Calculated properties

Crystal & System & Method & Remark & Result \\
\hline
V_Ga near the interface of SiO2 on the polar faces of Al0.25Ga0.75N & 0.8 Å into the Al0.25Ga0.75N from interface 1, the metal face, (0001), of Al0.25Ga0.75N against SiO2, at a site bonded to 3 N + 1 O & TASK & one site in one model; includes a wider rearrangement of the stack; the same calculation in HSE06 missed its lab check & Et − Ev (+2/+1), Al0.25Ga0.75N 1.41 eV; Et − Ev (+1/-2), Al0.25Ga0.75N 1.49 eV \\
Al vacancy near the interface of Si3N4 on polar Al0.25Ga0.75N surfaces & IF 1, metal-face (0001) Al0.25Ga0.75N against Si3N4, depth 5.8 Å in Al0.25Ga0.75N, NN: 4 N & HSE06 & one site in one model; not converged with the cell's size; this method missed its lab check & Et − Ev (-2/-3), Al0.25Ga0.75N 2.16 eV; (-2/-3) charge transition level below the CBM of Al0.25Ga0.75N 1.57 eV; (-2/-3) charge transition level above the VBM of amorphous Si3N4 1.33 eV; Ec − E(-2/-3), amorphous Si3N4 3.12 eV \\